Compound	Space group	Case	Functional	Remark	Result
Rb3S2Se2Ta	Fmm2	neutral vacancy on the Rb sublattice (V_Rb) (next to 4 S and 2 Se), cell size N_atoms = 32	DD-r2SCANH	-	net spin moment of the cell 1 μB; largest spin moment on one atom 0.156 μB
Ru3Ir2NiAl2	P4/mmm	-	r2SCAN+rVV10	-	energy of formation -0.29 eV/atom
As3Ga8P5	R3m	neutral vacancy on the P sublattice (V_P) (site 4 of 5), cell size N_atoms = 48	OFR2	-	calculated gap between filled and empty levels 0.000 eV
NbW3Se7Te	P3m1	neutral W vacancy (site 2 of 3), 48-atom cell	r2SCAN+rVV10	-	mean outward shift of the defect site's first shell of neighbours 0.011 Å; largest shift of a host atom 0.324 Å
BaCo4La2O10Sr	I4/mmm	-	HSE03	-	calculated band gap 0.00 eV
(10-10)-oriented Cl6SrTh surface	R-3	7.8 Å thick	SOGGA	-	ionization energy 7.75 eV
BaGa3In4	P4/mmm	-	HSE12	-	density of states within about 0.4 eV of the Fermi level 0.269 states/eV per atom
orthorhombic InLaO3	Pnma	Ca substituting for La (Ca_La), 1 out of 8	DFT (r2SCAN)	-	lattice constant a 5.926 Å; lattice constant b 8.230 Å; lattice constant c 5.725 Å; mean distance from the doped site to its 8 nearest neighbours 2.663 Å; change in volume per atom -0.828 %
Ga2Ni5Si	I4/mmm	neutral antisite Si on the Ni sublattice (Si_Ni) (next to 8 Ni and 4 Si), supercell size: 32 atoms, reference: pure elements	BEEF-vdW	doubtful: it includes the strain energy of another functional's geometry	defect formation energy -0.08 eV
Al4CaMg	F-43m	Cd substituting for Al (Cd_Al), 25% Cd doping	DFT (r2SCAN)	-	density of states within about 0.4 eV of the Fermi level 0.486 states/eV per atom
CdCo3N	Pm-3m	O substituting for N (O_N), 1 out of 7	PBEsol+DMFT	-	largest lasting moment of a d shell in the paramagnet 0.926 μB; largest instantaneous moment of a d shell 1.573 μB
(010)-oriented N6OP4 surface	Pnnm	10.3 Å thick	hybrid DFT (HSE06)	-	calculated band gap 3.73 eV